crystal, case, functional, remark, "Ti 2p3/2 core-level binding energy (CLBE, Fermi-level reference, aligned to one measured peak) [eV]"
clean TiN(100) surface, "surface Ti atom (bonded to 5 N, and to N of the adsorbate; 0.1 Å below the adsorbate-free surface's top heavy atom) beside intact adsorbed trisilylamine, surface concentration Γ = 0.86 nm⁻²", PBEsol ΔSCF on r2SCAN+rVV10 geometries, "its lab check passed, but had no case like this; its calibration, in a metal, may not carry over; at best metastable, as a reacted form is lower", 454.67
bare (001) surface of C54-TiSi2, "surface Ti atom (bonded to 8 Si, and to Cl and Ta of the adsorbate; level with the adsorbate-free surface's top heavy atom; one of 2 alike) beside reacted TaCl5 (split into Cl4Ta (on Si and Ti) and Cl (on Ti)), surface concentration Γ = 0.64 nm⁻²", r2SCAN ΔSCF on r2SCAN+rVV10 geometries, "its lab check passed, but had no case like this; the thin slab distorts; the surface is metastable, as it has a lower form; its calibration, in a metal, may not carry over; other products may be lower", 454.01